Computed values

B1 NaBr was studied in vdW-DF-cx, where its c33 equals 46.0 GPa, its c44 equals 9.5 GPa and its c66 equals 9.5 GPa. When NaBr (Fm-3m) is measured, the C44 is 10.15 GPa (NaCl type, single crystal, 298 K, adiabatic).